Computed values

Calculations on the first transition state in the aqueous cleavage of the Al-N bond of [Al(OH)3-NH2]⁻ (a cluster model of AlN in an alkali) by HF with H3O⁺ (3 further explicit waters, etchant at 1 mol/L, its parts already together, a path on which the metal first binds the new group; at this point: Al-F forms and 3 H transfers) with B3LYP-D4/C-PCM yield an Al–N_LG distance (LG: leaving group) of 1.977 Å, an imaginary frequency magnitude of 81 cm^-1, a d(Al–F) of the forming bond of 2.512 Å and an angle between the incoming and leaving groups at the reaction center of 174 deg.

With r2SCAN+rVV10 with PBEsol's Born charges and ε∞, we obtain for rutile-type TiO2 with 2 substitutional N and 1 vacancy, both on the O sublattice, per 16 formula units (T = 0 K, single domain, strain fixed at the zero-stress geometry, most favorable configuration found, SG Cm, ideal rutile cell axes, a ≤ b) (remark: this method missed its lab check; the cell is polar, so this may be a frozen ferroelectric's response; undoped rutile TiO2 comes out much too soft) an effective dielectric constant along the c axis over a ±1 MV/cm field range of 263, a field-induced polarization at 1 MV/cm along c (stiffer field polarity) of 18.57 μC/cm2, a stored energy per unit volume at 1 MV/cm applied along c in the stiffer sense of 7.43 J/cm³, a polarization change ΔP from 0 to 1 MV/cm along the softer of the ±c directions of 27.76 μC/cm2 and a Wst at 1 MV/cm (field along the softer of ±c) of 10.75 J/cm³.

With DD-PBE0 on HSE06 geometries, we obtain for a vacancy of In in zinc-blende InP (F-43m) (charge -2, spin 1/2, about C3v symmetry, nucleus: In with 4 P at 2.55 to 2.58 Å, 2.56 Å from the atom with the most spin, mean of 3 alike) (remark: the isotropic part lacks core polarization) a ¹¹⁵In isotropic hyperfine constant of -83.2 MHz and a ¹¹⁵In dipolar hyperfine coupling T (A∥ = A_iso + 2T) of -2.06 MHz.

With harmonic transition-state theory on RPBE//rev-vdW-DF2, we obtain for the reaction AlH2* + CuI* → AlH2I* + Cu* on the Al-terminated θ-CuAl2(001) surface (remark: the surface itself rearranges) a lg(kf/s⁻¹) at 200 °C, site-normalised, unit coverages of 5.5, a lg(kf/s⁻¹) at 300 °C, site-normalised, unit coverages of 6.7, a lg(kf/s⁻¹) at 400 °C, site-normalised, unit coverages of 7.5 and a base-10 logarithm of the per-site reverse rate constant in s⁻¹ at 300 °C and unit coverages of 10.3.

Calculations on the post-reactive complex in the gas-phase reaction of NbF5 with HI to give NbF4I and HF (singlet spin state) with ωB97M-V//ωB97X-D3(BJ) (remark: not checked against measurements) yield a relative enthalpy at 298 K (vs. separated reactants) of 18.4 kJ/mol.

Calculations on a Ga atom (with a share of the trapped electrons; neighbours O at 1.89, 1.90 and 1.92 Å; nearest metal Ga at 2.50 Å; 1.72 Å from the defect) at an O vacancy (charge 0; the missing O was bonded to 3 Ga; nearest metals Ga at 1.5 Å, Ga at 1.7 Å, Ga at 2.5 Å, In at 3.0 Å and Ga at 3.3 Å) in amorphous In-Ga oxide (In:Ga = 1:1) with HSE06 on r2SCAN geometries (remark: such values missed their lab check; a learned potential made the glass) yield a ⁷¹Ga quadrupole coupling C_Q (eQV_zz/h) of 15.0 MHz and an EFG asymmetry parameter η of 0.80.

With PBE0-D3(BJ)/SMD//B3LYP-D4, we obtain for the cleavage of the Ti-O bond in Ti(OH)3-OSi(OH)3 (a model cluster for Ti silicate) by aqueous HCl (3 additional explicit water molecules, 1 M preassociated etchant, incoming ligand binds to the metal first) (remark: this method missed its lab check; the metal has fewer neighbors than in many solids, so may react far more easily than its film; the metal may hold too few waters; ωB97M-V's barriers on metals are below measured ones; forms with a further bridge, which can be much lower, were left out) a Gibbs energy of activation at 25 °C taken as the largest increase from the reactants or any preceding minimum of 35.1 kJ/mol and a log10 k (Eyring, per bond, k in s⁻¹, 25 °C, 1 M preassociated etchant) of 6.7.

Calculations on a Zn atom (bonded to 5 O; to 4 O without the defect; 2.47 Å from the defect) at interstitial H (charge -1; as a hydroxyl; nearest metals Ga at 2.4 Å, Ga at 2.4 Å, Zn at 2.5 Å, In at 3.1 Å and In at 3.2 Å) in a-InGaZnO4 cooled at a rate of 3 × 10¹² K/s with r2SCAN (remark: such values missed their lab check; a learned potential made the glass; metals trap two of the electrons, and in HSE06 such forms are almost never as stable as charge +1; includes a lasting rearrangement of the glass) yield a ⁶⁷Zn quadrupole coupling constant (C_Q) of 15.4 MHz and an EFG asymmetry parameter η of 0.25.

Calculations on the 1st intermediate of Si-O cleavage by aq. NH2O⁻ (SiF3-OSiH3, cluster model for SiO2) (3 further explicit waters, etchant at 1 mol/L, associative path; at this point: adduct) with ωB97M-V/SMD//B3LYP-D4 yield a Wiberg bond index (WBI) for the Si-O bond to the departing group of 0.69, an IAO charge on the central Si atom of 2.00 e, an intrinsic atomic orbital (IAO) charge of the departing oxygen of -1.03 e and a Wiberg bond order of the new Si–N bond of 0.45.

With LAK on r2SCAN geometries, we obtain for a Ga atom (bonded to 5 O; 3.87 Å from the defect) at an O vacancy holding two H (charge 0; as two H on metals; the missing O was bonded to 3 In; nearest metals In at 2.1 Å, In at 2.1 Å, In at 2.1 Å, Ga at 3.2 Å and Zn at 3.7 Å) in amorphous oxide with a metal composition of In:Ga:Zn = 1:2:1 (remark: such values missed their lab check; a learned potential made the glass) a ⁷¹Ga quadrupole coupling C_Q (eQV_zz/h) of -10.1 MHz.

Calculations on the gas-phase dissociative electron attachment e⁻ + ReO2H → Re(O)H⁻ + O with PBE0-D3(BJ)//ωB97X-D3(BJ) (remark: not checked against measurements; a ground state's spin is unsure) yield a 0 K thermochemical limit for the reaction of 5.44 eV.

With rev-vdW-DF2 on r2SCAN+rVV10 geometries, we obtain for Cr (single atom) / free-standing 1L h-BN with one V_N (remark: the same calculation in r2SCAN+rVV10 missed its lab check) an E_sheet + E_free atom − E_sheet+atom at the most stable site of 2.40 eV, an energy at the top of the pass-through barrier, relative to the atom far from the sheet of 0.19 eV, a most favorable site energy, adatom on the perfect sheet as reference of -2.16 eV and a transition-state energy for passing through the sheet, relative to an adatom on the pristine sheet of 0.43 eV.

With TASK, we obtain for V_O near the interface of m-HfO2 (001) over amorphous SiO2 (interface 1, 1.5 Å deep in the monoclinic HfO2) (remark: one site in one model; shallow levels aren't counted) a q_stable at EF = E_VBM of monoclinic HfO2 of 2 e and a stable charge with the Fermi level at the CBM of monoclinic HfO2 of -1 e.

With harmonic transition-state theory on RPBE//rev-vdW-DF2, we obtain for the surface reaction MoO(NH)Cl4(ads) → MoOCl4(ads) + NH(ads) on Mo/N-terminated β-Mo2N(001) a log10 of the forward rate constant in s⁻¹ at 200 °C of 6.5, a log10 of the forward rate constant in s⁻¹ at 300 °C of 7.5, a log10 of the forward rate constant in s⁻¹ at 400 °C of 8.3 and a base-10 logarithm of the per-site reverse rate constant in s⁻¹ at 300 °C and unit coverages of -15.3.

With r2SCAN with a full core hole, we obtain for an O atom (of a hydroxyl; neighbours Zn at 2.11 Å (which has 4 O), In at 2.28 Å (5 O), In at 2.48 Å (5 O); H at 0.982 Å; 0.98 Å from the defect) at interstitial H (charge +1; as a hydroxyl; nearest metals In at 2.5 Å, Zn at 2.7 Å, In at 2.8 Å, Ga at 2.9 Å and In at 3.1 Å) in amorphous oxide with a metal composition of In:Ga:Zn = 2:1:2 (remark: such values missed their lab check; a learned potential made the glass) a change in oxygen K-edge X-ray absorption onset energy from that of the same atom without the defect of 1.63 eV and an O K-edge XANES centroid shift (same atom, with defect minus without) of 0.88 eV.

Calculations on gaseous TiCpCl⁻ (quartet, anion of: chloro(cyclopentadienyl)titanium) with PBE0-D3(BJ)//ωB97X-D3(BJ) (remark: the doublet is spin-contaminated, so the true gap may differ much; a ground state's spin is unsure) yield an electronic energy difference E(doublet) − E(quartet) of 0.34 eV.

With HSE06-D3(BJ) on r2SCAN+rVV10 geometries, we obtain for one H2 molecule on free-standing graphene with a divacancy whose 4 rim atoms are replaced by N (remark: r2SCAN+rVV10 missed its lab check on the few such cases measured; the molecule can also react with the sheet) a physisorption energy E_phys (negative if exothermic) of -0.108 eV.

Calculations on the aqueous etch step in which H2O, aided by ethylenediamine (en), breaks the Si-O bond of the SiO2 model cluster Si(OSiH3)F2-OSiH3 (3 added explicit waters, c(etchant) = 1 mol/L, associative path instead of the lowest path located) with r2SCAN-D4/SMD//B3LYP-D4 (remark: this method missed its lab check) yield a Gibbs energy of activation at 25 °C taken as the largest increase from the reactants or any preceding minimum of 43.0 kJ/mol.

With HSE06, we obtain for B on Te's site in ZnTe (F-43m) (remark: spin-orbit coupling matters here, and is left out) a charge-state transition level (−1/−2) referenced to the VBM of 1.03 eV, a charge-state transition level (−1/−2) under the CBM of 1.29 eV, a charge-state transition level (−2/−3) referenced to the VBM of 1.79 eV and a charge-state transition level (−2/−3) under the CBM of 0.53 eV.

With RPBE ΔSCF on r2SCAN+rVV10 geometries, we obtain for a surface Ti atom (bonded to 5 C; 0.1 Å below the surface's top heavy atom; one of 13 alike) of bare TiC(100) (remark: its lab check passed, but had no case like this; its calibration, in a metal, may not carry over) an EB(Ti 2p3/2) (EF = 0, calibrated to one experimental line) of 454.14 eV.

With optB88-vdW//rev-vdW-DF2, we obtain for H-precovered Mo(110) (10.7 H per nm²) with adsorbed MoO2Cl2 (lateral cell area: 1.12 nm²) (remark: the same calculation in rev-vdW-DF2 missed its lab check on clean surfaces; the layer rearranges into a higher form than its reference, and a lower one may exist; it may split as it lands) an adsorbate binding energy (negative = attractive) of -3.90 eV and a change in adsorption energy relative to the clean surface (positive = weaker binding) of 1.04 eV.

Calculations on B on Ge's site in α-quartz GeO2 (P3121) (in its lowest form at each charge) with HSE06 (remark: not checked against measurements) yield a charge-state transition level (0/−1) referenced to the VBM of 2.11 eV, a pressure derivative of the (0/-1) level position above the valence-band maximum of -71 meV/GPa and a pressure coefficient of the depth of the (0/-1) charge transition level below the conduction band edge of 127 meV/GPa.

With HSE06 on r2SCAN geometries, we obtain for an O atom (bonded to 1 Ga and 3 Zn; 3.90 Å from the defect) at interstitial H (charge -1; as a hydroxyl; nearest metals Zn at 2.3 Å, Zn at 2.4 Å, In at 2.5 Å, Ga at 2.6 Å and Ga at 2.8 Å) in amorphous In-Ga-Zn oxide (In:Ga:Zn = 1:1:2) (remark: such values missed their lab check; a learned potential made the glass; it may ionize in a larger cell; metals trap two of the electrons, and in HSE06 such forms are almost never as stable as charge +1) a C_Q(¹⁷O) of -4.04 MHz.

With HSE06-D3(BJ)//r2SCAN+rVV10, we obtain for MoOCl4 adsorbed on a full inhibitor layer of bis(dimethylamino)dimethylsilane (bound by SiMe2(NMe2)2 + H* → SiC4H12N* + C2H7N; 2.1 per nm²) on a-SiO2 (4.1 OH/nm²) (slab cell with a surface area of 1.45 nm²) (remark: not checked against measurements; one patch of a glass that a learned potential made; the adsorbed precursor is ionized, so this holds only at about one per cell; the slab has a lower form) a molecular adsorption energy, E(surface + molecule) − E(surface) − E(molecule) of -0.91 eV.

Calculations on the reaction MoCp2H2 → MoH(C5H5)2* + H* (MoCp2H2 = bis(cyclopentadienyl)dihydridomolybdenum) on a-Al2O3 (7.2 OH/nm²) (slab cell with a surface area of 1.11 nm²) with rev-vdW-DF2//r2SCAN+rVV10 (remark: not checked against measurements; one patch of a glass that a learned potential made; the slab has a lower form) yield a reaction energy from the separated reactants to the adsorbed products of 0.84 eV.

With harmonic transition-state theory on r2SCAN+rVV10//rev-vdW-DF2, we obtain for the reaction SiH3I* → SiH2I* + H* on Si/Ti-terminated Ti5Si3(0001) (remark: the same calculation in rev-vdW-DF2 missed its lab check on barriers; run without spin, with rev-vdW-DF2's change with spin added; the program warned about an electronic state; the barrier may be too low, as DFT didn't follow the whole path; it probably has a faster way to split) a base-10 logarithm of the per-site reverse rate constant in s⁻¹ at 300 °C and unit coverages of -0.1 and a log10 γ at 300 °C, γ = reaction probability per gas-surface collision of 0.0.

With LDA on r2SCAN geometries, we obtain for slip by 1/3[-12-10] on (10-10) in Os (P63/mmc) (under 3% compressive strain along the plane's normal, counting the work against that constant stress) (remark: not checked against measurements) an unstable stacking fault energy γ_usf with in-plane relaxation also allowed of 2033 mJ/m².

With rev-vdW-DF2, we obtain for RhCl(CO) adsorbed on Rh(111) with a precoverage of 6.0 CO nm⁻² (lateral cell area: 1.01 nm²) a net Bader charge of the adsorbate of -0.26 e, a work function shift upon adsorption of -0.45 eV and a top harmonic vibrational frequency of the adsorbed species of 1843 cm^-1.

Calculations on the reaction SiH3* → SiH2* + H* (further dissociation; following SiH4 → SiH3* + H*; the grafted Si is bonded to three Ir of the surface) on bare Ir(111) (1.02 nm² cell) with r2SCAN+rVV10 (remark: not checked against measurements; a ligand had already left the adsorbed group, unlike in the equation; the starting fragment isn't quite the equation's) yield a net energy change on reaction, ΔE of -0.75 eV and a ΔEr (product at best site found) of -0.82 eV.

With RPBE on rescaled rev-vdW-DF2 geometries, we obtain for a single manganese solute atom on a substitutional site 3.7 Å below the (110) surface of copper (remark: the same calculation in rev-vdW-DF2 missed its lab check on pure metals) an energy of substituting a free manganese atom for copper, with the removed atom going to solid copper of -2.90 eV.

Calculations on SiIOC(CH3)(CHC(CH3)(O))* → acac* + SiI* on the Si-terminated NiSi2(111) surface (acac: acetylacetonate) with harmonic transition-state theory on r2SCAN+rVV10//rev-vdW-DF2 (remark: the same calculation in rev-vdW-DF2 missed its lab check on barriers) yield a log10 of the forward rate constant in s⁻¹ at 200 °C of 0.0, a log10 of the forward rate constant in s⁻¹ at 300 °C of 2.5, a log10 of the forward rate constant in s⁻¹ at 400 °C of 4.2 and a base-10 logarithm of the per-site reverse rate constant in s⁻¹ at 300 °C and unit coverages of 6.9.

Calculations on randomly placed Os atoms on Al sites in Os2Al3 (I4/mmm) (6.0 per 100 lattice sites, or 10% of the Al sites, begun with parallel moments) with PBEsol yield a mean absolute local magnetic moment of 0.02 Bohr magnetons and a maximum absolute atomic magnetic moment of 1.12 Bohr magnetons.